First-principles data

| crystal | symmetry | functional | energy relative to the composition-weighted average of InGa3As4 and InAl3As4 in their I-42m forms [meV atom⁻¹] |
|---|---|---|---|
| InAlGa2As4 | No. 82 | r2SCAN+D4+SOC | 1.898 |